DFT results

r²SCAN predicts that Ba2Mg5Ag4 (space group Fmmm) has a main component Vzz of the EFG tensor at Ba of -3.97 ×10²¹ V/m², a Ba-site field-gradient asymmetry parameter of 0.93, a Ba quadrupolar coupling magnitude of 22.6 MHz, a highest pure quadrupole resonance frequency of barium of 12.9 MHz, a main component Vzz of the EFG tensor at Ag of 4.16 ×10²¹ V/m² and an Ag-site field-gradient asymmetry parameter of 0.14.
r²SCAN gives Sr2Cu2Ga3 (space group C2/m) a σ_abs/V for a small spherical nanoparticle in water at λ = 400–700 nm of 19 μm²/μm³ and a σ_abs/V for a small spherical nanoparticle in water at λ = 700–1350 nm of 5.9 μm²/μm³.
r²SCAN predicts that K3Ba3IrO8 (space group R-3m) has an on-site magnetic moment m_Ir of 0.88 Bohr magnetons.
r2SCAN shifted to the HSE06 gap gives CaAl2TeO6 (space group C2/c) a long-wavelength refractive index of 1.84, an ε∞ of 3.38, an index of refraction at 589 nm of 1.88, an optical anisotropy Δn in the long-wavelength limit of 0.098, an optical birefringence at 589 nm of 0.106 and an Abbe number (νd) of 31.
r²SCAN gives Sc4Pt2Ga5 (space group P2/m) a computed band gap in the presence of spin-orbit coupling of 0.00 eV.
r2SCAN+U gives Ca2AlWO6 (space group P21/c) a G-modulus of 91.6 GPa, a Young modulus of 237 GPa, a lateral contraction ratio ν of 0.29, a density ρ of 5.85 g/cm³, a bulk modulus of 189 GPa and a universal elastic anisotropy (AU) of 0.11.
r²SCAN predicts that Al2O3 (space group C2/m) has a second-order elastic constant C11 of 210 GPa, a second-order elastic constant C12 of 124 GPa, a second-order elastic constant C13 of 75.8 GPa, a second-order elastic constant C22 of 259 GPa, a second-order elastic constant C23 of 105 GPa and a second-order elastic constant C33 of 230 GPa.
r²SCAN gives V5Mn4P4 (space group I4/m) a magnetic moment of 0.00 μ_B/atom.
r²SCAN gives Sc2RuIrGa4 (space group Amm2) a reflectivity at 450 nm of 47 %, a reflectivity at 550 nm of 51 %, a reflectivity at 633 nm of 55 % and a reflectivity at 650 nm of 56 %.
HSE06 predicts that SrCa7Mn6Al2O20 (space group P1) has a computed smallest direct gap of 2.22 eV.
r²SCAN gives Cs3Pm(PO4)2 (space group P-3m1) a P–O nearest-neighbor distance of 1.52 Å, a Pm–O nearest-neighbor distance of 2.34 Å and a Cs–O nearest-neighbor distance of 2.92 Å.
r²SCAN gives Hf6AuAl2 (space group P-62m) an unscreened intraband plasma energy of 3.98 eV, a smallest principal value of unscreened ħω_p of 1.78 eV, a lowest plasmon excitation energy of 15.95 eV, a total solar absorptance of an opaque surface of 44 %, a VLT (10 nm film) of 19 % and a bandwidth of hyperbolic dispersion of 0.00 eV.